## amorphous SiO2 with 4.1 F per nm², C atom (in C4H8O; bonded to H, O and C, and to O of the surface) of reacted butanal (inserted into a surface Si-O bond), coverage 0.69 per nm²
HSE06 ΔSCF on r2SCAN+rVV10 geometries results
remark: its lab check passed, but had no case like this; one small patch, and a learned potential made the glass; the surface is metastable, as it has a lower form; other products may be lower
C 1s core-level binding energy (CLBE, from the surface's pre-adsorption vacuum level, aligned to one measured peak): 294.33 eV

## Al2O3(0001) (α phase, clean surface), C atom (bonded to 3 H and C; one of 4 alike) of intact adsorbed Hf(NEtMe)4, coverage 0.73 per nm²
r2SCAN ΔSCF on r2SCAN+rVV10 geometries results
remark: its lab check passed, but had no case like this
C 1s core-level binding energy (CLBE, from the surface's pre-adsorption vacuum level, aligned to one measured peak): 289.58 eV

## hydroxylated monoclinic HfO2(-111), with 2.3 terminal OH and 2.3 bridging OH per nm², C atom (in C4H10O3P; bonded to 2 H, C and P) of reacted BuPO3H2 (split into C4H10O3P (on Hf) and H (on O)), coverage 0.76 per nm²
PBEsol ΔSCF on r2SCAN+rVV10 geometries results
remark: its lab check passed, but had no case like this; other products may be lower
C 1s core-level binding energy (CLBE, from the surface's pre-adsorption vacuum level, aligned to one measured peak): 290.28 eV

## bare Mo(110), C atom (bonded to H, 2 C and Co; one of 5 alike) of intact adsorbed CoCp(CO)2, coverage 0.89 per nm²
r2SCAN ΔSCF on r2SCAN+rVV10 geometries results
remark: its lab check passed, but had no case like this
C 1s core-level binding energy (CLBE, Fermi-level reference, aligned to one measured peak): 284.58 eV